DFT results

| Formula | Theory | Remark | Result |
|---|---|---|---|
| reaction Zr(CH3)* → Zr(CH2)* + H* on Si-terminated ZrSi2(021) (axes c < a < b) | rev-vdW-DF2 | the barrier may be too low, as DFT didn't follow the whole path | stretched C-H bond length in the TS geometry (bond breaking) 1.56 Å; transition-state imaginary-mode wavenumber with immobile slab atoms, sign dropped 1085 cm^-1; Bader charge on the adsorbate in the transition state (net) 0.12 e; ZPE correction to Ea,fwd -0.08 eV |
| reaction Ru(Cp)* + O* → Ru(cyclo[CCHCHCHCH])* + OH* on Ru(10-15) | rev-vdW-DF2 | the barrier may be far too high, as the path may not begin at the reactant's lowest pose | stretched C-H bond length in the TS geometry (bond breaking) 1.42 Å; H···O distance in the TS geometry (bond making) 1.20 Å; transition-state imaginary-mode wavenumber with immobile slab atoms, sign dropped 1375 cm^-1; Bader charge on the adsorbate in the transition state (net) -0.73 e; ZPE correction to Ea,fwd -0.12 eV |